We ran r2SCAN+rVV10 on orthorhombic AlHgCuTe₃ (space group C222) and found that its enthalpy of formation is -0.31 eV atom⁻¹.
We ran r2SCAN+U on tetragonal MoSiO₅ (space group P4/n) and found that its enthalpy of formation is -2.39 eV atom⁻¹.
We ran r2SCANh on orthorhombic ordered CdTe₀.₇₅Se₀.₂₅ (space group Pmm2) and found that its enthalpy of formation is -0.65 eV atom⁻¹.
We ran DFT-r2SCAN on Ca7BeNb8F48 (space group P1) and found that its enthalpy of formation is -3.56 eV atom⁻¹.
We ran DFT-HSE06 on orthorhombic BeZnGe₂N₄ (space group Pmn2₁) and found that its enthalpy of formation is -0.45 eV atom⁻¹.
We ran DFT-r2SCAN on ScGaB (space group P-6m2) and found that its enthalpy of formation is -0.55 eV atom⁻¹.
We ran DFT-r2SCAN on tetragonal V₃Sc₂C₄ (space group I4/m) and found that its enthalpy of formation is -0.64 eV atom⁻¹.
When monoclinic Ti₂K₂O₅ (space group C2/m) is calculated with r2SCAN+rVV10, the enthalpy of formation is -2.95 eV atom⁻¹.
We ran DFT-PBEsol on Pd5AuSn2 (space group P4/mmm) and found that its enthalpy of formation is -0.47 eV atom⁻¹.
When Bi12AuTa3O28 (space group P1) is calculated with DFT-HSE06, the enthalpy of formation is -1.47 eV atom⁻¹.
We ran r2SCAN+U on tetragonal FeSrSi₄O₁₀ (space group P4/ncc) and found that its enthalpy of formation is -2.99 eV atom⁻¹.
When tetragonal Bi₄Li₅S₉ (space group I4/mmm) is calculated with r2SCAN+rVV10, the enthalpy of formation is -0.84 eV atom⁻¹.
We ran r2SCAN+rVV10 on triclinic AlInCu₂SeS₃ (space group P1) and found that its enthalpy of formation is -0.76 eV atom⁻¹.
When beta-Hf is calculated with DFT-r2SCAN, the enthalpy of formation is 0.21 eV atom⁻¹.
When BaGeC (space group Cmcm) is calculated with DFT (LDA), the enthalpy of formation is -0.47 eV atom⁻¹.
When cubic Al₂PtLi (space group Fm-3m) is calculated with DFT-r2SCAN, the enthalpy of formation is -0.89 eV atom⁻¹.
We ran DFT-r2SCAN on tetragonal RhMgLiF₆ (space group P4₂nm) and found that its enthalpy of formation is -2.81 eV atom⁻¹.
We ran DFT-HSE06 on monoclinic Hf₂PtSr₃O₉ (space group P2₁/c) and found that its enthalpy of formation is -2.84 eV atom⁻¹.
When rhombohedral W₂BeN₄ (space group R-3m) is calculated with r2SCAN+rVV10, the enthalpy of formation is -0.35 eV atom⁻¹.
We ran HSE06+D3 on TiBrCl (space group R3m) and found that its enthalpy of formation is -1.62 eV atom⁻¹.
When orthorhombic Be₁₁CuSe₁₂ (space group Fdd2) is calculated with r2SCANh, the enthalpy of formation is -0.57 eV atom⁻¹.
We ran r2SCAN+rVV10 on orthorhombic ordered Cd₀.₂₅Zn₀.₇₅O (space group Pmn2₁) and found that its enthalpy of formation is -1.54 eV atom⁻¹.
We ran DFT-r2SCAN on Ni2ZnSi (space group P4/mmm) and found that its enthalpy of formation is -0.39 eV atom⁻¹.
We ran DFT-r2SCAN on monoclinic Ti₃Zr₉C₁₁ (space group Cm) and found that its enthalpy of formation is -0.95 eV atom⁻¹.
When tetragonal Tl₂KRbTe₄ (space group I422) is calculated with r2SCAN+rVV10, the enthalpy of formation is -0.66 eV atom⁻¹.
We ran DFT-r2SCAN on Sc8C4N (space group R-3m) and found that its enthalpy of formation is -0.81 eV atom⁻¹.
We ran r2SCAN+rVV10 on trigonal SrTh₂GeBiSb (space group P3m1) and found that its enthalpy of formation is -1.02 eV atom⁻¹.
We ran DFT-r2SCAN on Al2Si2O7 (space group P-1) and found that its enthalpy of formation is -3.03 eV atom⁻¹. In experiments on Al2Si2O7 (metakaolinite), the formation enthalpy is -792.7 kcal/mol (298 K).
When tetragonal Al₂₅Y₂N₂₇ (space group I-4m2) is calculated with DFT-r2SCAN, the enthalpy of formation is -1.56 eV atom⁻¹.
When trigonal Zr₂KS₃ (space group P-3m1) is calculated with DFT-r2SCAN, the enthalpy of formation is -1.76 eV atom⁻¹.
We ran r2SCAN+U on monoclinic FeAsO₄·H₂O (space group C2/c) and found that its enthalpy of formation is -1.41 eV atom⁻¹.
When Ni8Cr2O11 (space group P-1) is calculated with r2SCAN+U, the enthalpy of formation is -1.48 eV atom⁻¹.